Calculated properties

Compound & Symmetry & System & Theory & Remark & Result \\
\hline
ZrTiFe2 & P4/mmm & (110) surface, 10.7 Å film & DFT (PBEsol) & - & net spin moment 0.14 μB/atom \\
Rh3Pt7 & C2/m & - & r2SCAN meta-GGA & - & density of states within about 0.2 eV of the Fermi energy 1.725 states/eV per atom \\
SnTaHfSe6 & P3m1, No. 156 & niobium substitutional on tantalum, 1 of 4 replaced & r²SCAN+D3(BJ) & - & density of states within about 0.4 eV of the Fermi energy 0.245 states/eV per atom \\
RhW(101) slab & P4/mmm, No. 123 & 8.9 Å slab & DFT (PBEsol) & - & E_vac − E_F 5.18 eV \\
Al3RhLa3Ge2 & P-62m, No. 189 & - & HSE06 hybrid DFT & doubtful: it includes the strain energy of another functional's geometry & ΔE_f -0.91 eV atom⁻¹ \\
CaAgAsO4 & I-4 & Sr substituting for Ca, 1 in 4 & DFT-LDA & doubtful: it includes the strain energy of another functional's geometry & ΔE_sub 0.15 eV \\
SrCuP & P-6m2 & (11-20) surface, 18.2 Å film & r²SCAN-L & - & density of states within about 0.2 eV of the Fermi energy 0.124 states/eV per atom \\
AgGeSiP3 & Cm, No. 8 & - & PET-MAD-S 1.6 (machine-learned potential) & - & bulk modulus K 76 GPa \\